In2O3 in the amorphous state, O atom (bonded to 4 In; 3.14 Å from the defect) at interstitial H (charge +1; as a hydroxyl; nearest metals In at 2.5 Å, In at 2.6 Å, In at 2.9 Å, In at 3.1 Å and In at 3.3 Å) by HSE06 on r²SCAN geometries (remark: such values missed their lab check; a learned potential made the glass; the structure isn't a minimum in HSE06; the sign means little, as η is near 1) => ¹⁷O NMR quadrupolar coupling parameter C_Q 1.86 MHz
low-density amorphous InGaZnO4 (5.24 g/cm³), O atom (bonded to 2 In and 2 Zn at 1.96 to 2.22 Å), quenched sample no. 3, free of defects by r²SCAN with semicore states (remark: such values missed their lab check; a learned potential made the glass) => ¹⁷O NMR quadrupolar coupling parameter C_Q 2.78 MHz
amorphous Ga-Zn oxide (Ga:Zn = 5:1), O atom (bonded to 2 Ga and 1 Zn; 2.80 Å from the defect) at an O vacancy holding one H (charge -1; as H on metal; the missing O was bonded to 3 Ga; nearest metals Ga at 1.3 Å, Ga at 2.0 Å, Ga at 2.4 Å, Ga at 3.0 Å and Ga at 3.5 Å) by LAK on r²SCAN geometries (remark: such values missed their lab check; a learned potential made the glass; metals trap two of the electrons, and in HSE06 such forms are almost never as stable as charge +1) => ¹⁷O NMR quadrupolar coupling parameter C_Q 4.64 MHz
amorphous In-Ga-Zn oxide (In:Ga:Zn = 5:1:6), O atom (bonded to 1 In and 3 Zn; 3.57 Å from the defect) at an O vacancy holding two H (charge +2; as one H on metal and a hydroxyl; the missing O was bonded to 2 In and 1 Ga; nearest metals Ga at 1.7 Å, In at 2.1 Å, Zn at 3.2 Å, In at 3.3 Å and Zn at 3.4 Å) by r²SCAN (remark: such values missed their lab check; a learned potential made the glass) => ¹⁷O NMR quadrupolar coupling parameter C_Q 1.85 MHz, quadrupolar asymmetry parameter η_Q 0.75
amorphous mixed oxide of indium, gallium and zinc in the atomic proportions 10:1:1, O atom (bonded to 3 In; 3.24 Å from the defect) at interstitial H (charge -1; as H on metal; nearest metals Zn at 1.8 Å, In at 2.0 Å, In at 2.1 Å, Zn at 3.2 Å and In at 3.3 Å) by HSE06 on r²SCAN geometries (remark: such values missed their lab check; a learned potential made the glass; usually not the lowest form at this charge) => ¹⁷O NMR quadrupolar coupling parameter C_Q 6.03 MHz
amorphous mixed oxide of indium, gallium and zinc in the atomic proportions 1:1:2, O atom (bonded to 4 Zn at 1.96 to 2.09 Å), quenched sample no. 3, free of defects by HSE06 on r²SCAN geometries (remark: such values missed their lab check; a learned potential made the glass) => ¹⁷O NMR quadrupolar coupling parameter C_Q 4.70 MHz
amorphous mixed oxide of indium, gallium and zinc in the atomic proportions 2:1:1, O atom (bonded to 2 In and 1 Ga; 2.95 Å from the defect) at an O vacancy holding two H (charge +2; as one H on metal and a hydroxyl; the missing O was bonded to 4 In; nearest metals In at 2.0 Å, In at 2.3 Å, In at 2.4 Å, In at 2.7 Å and In at 3.6 Å) by LAK on r²SCAN geometries (remark: such values missed their lab check; a learned potential made the glass) => ¹⁷O NMR quadrupolar coupling parameter C_Q 5.44 MHz
non-crystalline In-Zn oxide of metal composition In:Zn = 2:1, O atom (bonded to 3 In and 1 Zn; 3.39 Å from the defect) at interstitial H (charge +1; as a hydroxyl; nearest metals Zn at 2.7 Å, In at 2.7 Å, In at 2.9 Å, Zn at 3.0 Å and In at 3.2 Å) by LAK on r²SCAN geometries (remark: such values missed their lab check; a learned potential made the glass) => ¹⁷O NMR quadrupolar coupling parameter C_Q -1.36 MHz
amorphous In-Ga-Zn oxide (In:Ga:Zn = 1:1:4), O atom (bonded to 1 In, 1 Ga and 1 Zn at 1.86 to 2.14 Å), defect-free, quenched sample 4 by r²SCAN (remark: such values missed their lab check; a learned potential made the glass) => ¹⁷O NMR quadrupolar coupling parameter C_Q 4.78 MHz, quadrupolar asymmetry parameter η_Q 0.38
non-crystalline Ga-Zn oxide of metal composition Ga:Zn = 1:5, O atom (bonded to 1 Ga and 3 Zn; 3.78 Å from the defect) at interstitial H (charge +1; as a hydroxyl; nearest metals Zn at 2.3 Å, Zn at 2.4 Å, Zn at 2.5 Å, Zn at 2.7 Å and Zn at 3.0 Å) by LAK on r²SCAN geometries (remark: such values missed their lab check; a learned potential made the glass) => ¹⁷O NMR quadrupolar coupling parameter C_Q -1.15 MHz
amorphous mixed oxide of indium, gallium and zinc in the atomic proportions 1:2:1, O atom (bonded to 1 In and 2 Ga; 3.54 Å from the defect) at an O vacancy holding one H (charge -1; as H on metal; the missing O was bonded to 1 Ga and 3 Zn; nearest metals Zn at 1.7 Å, Zn at 1.8 Å, Zn at 2.3 Å, Ga at 2.8 Å and In at 3.5 Å) by HSE06 on r²SCAN geometries (remark: such values missed their lab check; a learned potential made the glass; metals trap two of the electrons, and in HSE06 such forms are almost never as stable as charge +1) => ¹⁷O NMR quadrupolar coupling parameter C_Q 6.00 MHz
non-crystalline Ga-Zn oxide of metal composition Ga:Zn = 1:2, O atom (bonded to 2 Ga and 2 Zn; 2.96 Å from the defect) at an O vacancy (charge +2; the missing O was bonded to 2 Ga and 2 Zn; nearest metals Ga at 2.1 Å, Zn at 2.4 Å, Zn at 2.8 Å, Ga at 3.0 Å and Zn at 3.4 Å) by LAK on r²SCAN geometries (remark: such values missed their lab check; a learned potential made the glass; includes a lasting rearrangement of the glass) => ¹⁷O NMR quadrupolar coupling parameter C_Q -2.97 MHz
amorphous mixed oxide of indium, gallium and zinc in the atomic proportions 1:3:2, O atom (bonded to 2 Ga and 1 Zn; 2.81 Å from the defect) at an O vacancy holding one H (charge +1; as H on metal; the missing O was bonded to 2 Ga and 1 Zn; nearest metals Ga at 2.0 Å, Ga at 2.0 Å, Zn at 2.9 Å, Ga at 3.2 Å and Ga at 3.3 Å) by r²SCAN (remark: such values missed their lab check; a learned potential made the glass) => ¹⁷O NMR quadrupolar coupling parameter C_Q 5.43 MHz, quadrupolar asymmetry parameter η_Q 0.61
amorphous mixed oxide of indium, gallium and zinc in the atomic proportions 2:2:1, O atom (bonded to 2 In, 1 Ga and 1 Zn; 3.43 Å from the defect) at interstitial H (charge +1; as a hydroxyl; nearest metals Ga at 2.4 Å, In at 2.5 Å, Zn at 2.8 Å, Ga at 2.9 Å and In at 3.4 Å) by r²SCAN (remark: such values missed their lab check; a learned potential made the glass) => ¹⁷O NMR quadrupolar coupling parameter C_Q 3.10 MHz, quadrupolar asymmetry parameter η_Q 0.84
amorphous mixed oxide of indium, gallium and zinc in the atomic proportions 4:1:1, O atom (bonded to 4 In at 2.15 to 2.39 Å), quenched sample no. 4, free of defects by r²SCAN with semicore states (remark: such values missed their lab check; a learned potential made the glass) => ¹⁷O NMR quadrupolar coupling parameter C_Q 2.77 MHz
amorphous Ga-Zn oxide (Ga:Zn = 1:1), O atom (bonded to 1 Ga and 3 Zn; 2.97 Å from the defect) at an O vacancy holding one H (charge +1; as H on metal; the missing O was bonded to 1 Ga and 3 Zn; nearest metals Zn at 1.7 Å, Zn at 1.8 Å, Zn at 2.6 Å, Ga at 3.2 Å and Ga at 3.2 Å) by LAK on r²SCAN geometries (remark: such values missed their lab check; a learned potential made the glass; includes a lasting rearrangement of the glass) => ¹⁷O NMR quadrupolar coupling parameter C_Q 1.65 MHz
amorphous mixed oxide of indium, gallium and zinc in the atomic proportions 2:1:2, O atom (bonded to 4 In; 3.42 Å from the defect) at an O vacancy holding one H (charge +1; as H on metal; the missing O was bonded to 2 In, 1 Ga and 1 Zn; nearest metals Zn at 1.9 Å, In at 2.2 Å, Ga at 2.4 Å, In at 2.6 Å and Zn at 3.1 Å) by HSE06 on r²SCAN geometries (remark: such values missed their lab check; a learned potential made the glass) => ¹⁷O NMR quadrupolar coupling parameter C_Q -0.62 MHz
amorphous Ga-Zn oxide (Ga:Zn = 2:1), O atom (bonded to 1 Ga and 3 Zn; 3.99 Å from the defect) at an O vacancy holding one H (charge +1; as H on metal; the missing O was bonded to 2 Ga and 2 Zn; nearest metals Ga at 1.8 Å, Zn at 2.1 Å, Ga at 2.4 Å, Zn at 2.6 Å and Ga at 3.4 Å) by HSE06 on r²SCAN geometries (remark: such values missed their lab check; a learned potential made the glass) => ¹⁷O NMR quadrupolar coupling parameter C_Q -4.35 MHz
amorphous In-Ga oxide (In:Ga = 3:1), O atom (bonded to 4 In; 2.47 Å from the defect) at an O vacancy (charge +2; the missing O was bonded to 2 In and 1 Ga; nearest metals In at 2.4 Å, In at 2.5 Å, Ga at 3.0 Å, In at 3.2 Å and Ga at 3.4 Å) by LAK on r²SCAN geometries (remark: such values missed their lab check; a learned potential made the glass) => ¹⁷O NMR quadrupolar coupling parameter C_Q -2.01 MHz
amorphous In-Ga-Zn oxide (In:Ga:Zn = 5:1:3), O atom (bonded to 1 In and 2 Ga; 3.90 Å from the defect) at interstitial H (charge +1; as a hydroxyl; nearest metals Zn at 2.4 Å, In at 2.7 Å, Ga at 2.8 Å, In at 2.8 Å and Zn at 3.0 Å) by HSE06 on r²SCAN geometries (remark: such values missed their lab check; a learned potential made the glass) => ¹⁷O NMR quadrupolar coupling parameter C_Q 5.81 MHz
amorphous mixed oxide of indium, gallium and zinc in the atomic proportions 3:1:1, O atom (bonded to 2 In and 1 Ga; 2.69 Å from the defect) at interstitial H (charge +1; as a hydroxyl; nearest metals Zn at 2.4 Å, In at 2.6 Å, Ga at 2.7 Å, In at 3.1 Å and In at 3.1 Å) by r²SCAN (remark: such values missed their lab check; a learned potential made the glass; the sign means little, as η is near 1) => ¹⁷O NMR quadrupolar coupling parameter C_Q -4.64 MHz, quadrupolar asymmetry parameter η_Q 0.98
amorphous mixed oxide of indium, gallium and zinc in the atomic proportions 2:1:3, O atom (bonded to 1 In, 1 Ga and 2 Zn at 1.85 to 2.38 Å), quenched sample no. 2, free of defects by r²SCAN (remark: such values missed their lab check; a learned potential made the glass; the sign means little, as η is near 1) => ¹⁷O NMR quadrupolar coupling parameter C_Q 3.34 MHz, quadrupolar asymmetry parameter η_Q 0.98
amorphous mixed oxide of indium, gallium and zinc in the atomic proportions 4:2:3, O atom (bonded to 2 In and 1 Ga; 3.65 Å from the defect) at interstitial H (charge -1; as a hydroxyl; nearest metals Ga at 2.2 Å, Zn at 2.2 Å, Ga at 2.5 Å, Zn at 2.6 Å and In at 3.1 Å) by HSE06 on r²SCAN geometries (remark: such values missed their lab check; a learned potential made the glass; metals trap two of the electrons, and in HSE06 such forms are almost never as stable as charge +1; includes a lasting rearrangement of the glass) => ¹⁷O NMR quadrupolar coupling parameter C_Q 3.79 MHz
Ga2O3 in the amorphous state, O atom (bonded to 3 Ga; 3.39 Å from the defect) (the lower in coupling of 2 such) at an O vacancy (charge 0; the missing O was bonded to 3 Ga; nearest metals Ga at 1.7 Å, Ga at 1.9 Å, Ga at 3.1 Å, Ga at 3.2 Å and Ga at 3.7 Å) by r²SCAN (remark: such values missed their lab check; a learned potential made the glass; includes a lasting rearrangement of the glass) => ¹⁷O NMR quadrupolar coupling parameter C_Q 4.94 MHz, quadrupolar asymmetry parameter η_Q 0.72